Computed values

Task: estimate the r2SCAN result for an In atom (neighbours O at 2.06, 2.09, 2.11 and 2.17 Å; nearest metal Zn at 2.98 Å; 2.07 Å from the defect) at an O vacancy (charge +1; the missing O was bonded to 3 In and 1 Ga; nearest metals In at 2.1 Å, In at 2.2 Å, In at 2.3 Å, Ga at 2.3 Å and Ga at 3.3 Å) in amorphous InGaZnO4 (remark: not checked against measurements; a learned potential made the glass; it may ionize in a larger cell; this method's Ga and In couplings were 30 to 70% too small in two measured radicals; the isotropic part lacks core polarization; this form is never the stable one in HSE06).
Answer: isotropic hyperfine interaction with the indium-115 nucleus 879 MHz, principal hyperfine parameter A_ii of ¹¹⁵In (smallest in magnitude) 845 MHz, middle eigenvalue of the In-115 hyperfine matrix (ordered by magnitude) 849 MHz and ¹¹⁵In hyperfine coupling tensor principal component (largest in magnitude) 943 MHz